Calculated properties

Q: What does r²SCAN give for the Zr-Ni-In compound Zr2Ni9In (P4/mmm)?
A: The electrons per atom (filled shells, Zr 4d) is 3.3, the band centre from the Fermi level (filled shells, Zr 4d) is -3.00 eV, the electrons per atom (filled shells, Ni 3d) is 8.9, the band centre from the Fermi level (filled shells, Ni 3d) is -1.79 eV, the electrons per atom (filled shells, In 5s) is 1.3 and the band centre from the Fermi level (filled shells, In 5s) is -6.60 eV.

Q: What does r2SCAN+rVV10 give for TaNi2Te2Se (P21/m)?
A: The interband ε2 (3 eV) is 10 and the interband ε2 (5 eV) is 7.9.

Task: estimate the r²SCAN result for Cu4Zn3 (R-3).
Answer: plasma frequency 8.93 eV, rms Fermi velocity 12.2 ×10⁵ m/s, resistivity times mean free path 7.75 ×10⁻¹⁶ Ω m², lowest plasma frequency 8.87 eV, highest plasma frequency 8.95 eV and resistivity times mean free path along best axis 7.70 ×10⁻¹⁶ Ω m²

Task: estimate the r²SCAN result for the Mg-Ag compound MgAg2 (Cmcm).
Answer: shear modulus 22.5 GPa, Young's modulus 61.7 GPa, Poisson ratio 0.37, density 7.51 g/cm³, hydrostatic bulk modulus 81.1 GPa and universal anisotropy index 2.1